Calculated properties

Q: What does r2SCAN+rVV10 give for Fm-3m Ni(110) on I-43d Sc4C3(110) (remark: this method failed a lab check: work of separation)?
A: The ideal work of separation (W_sep) is 3.49 J/m².